DFT results

With r2SCAN+rVV10, we obtain for a free-standing (100) film of 6 cation layers cut from body-centred tetragonal (P42/mnm) ZnO (indexed on a 5.5 × 5.5 × 3.3 Å cell, 2×1 cell, with 4 H2O taken up on each face per 36 Å² cell) (remark: not checked against measurements) a 0 K formation energy E<sub>form</sub> relative to wurtzite bulk (P63mc) and H<sub>2</sub>O(g) of -96.1 meV per cation and a bulk energy of the source polymorph relative to wurtzite (P63mc) of 76.7 meV per cation.